- reaction Ir(MeCp)(cod)* + O* → Ir(MeCp)* + cyclo[CH(O)CH2CH2CHCHCH2CH2CH]* on Ir(111) precovered with 7.4 O per nm², 1.61 nm² cell, cod: 1,5-cyclooctadiene: rev-vdW-DF2 (remark: this method missed its lab check on clean surfaces' barriers; includes a transfer of charge that depends on the cell, and is probably overstated; DFT didn't follow the whole path) activation energy E$_{a}$ (reference: reactants adsorbed separately) 2.48 eV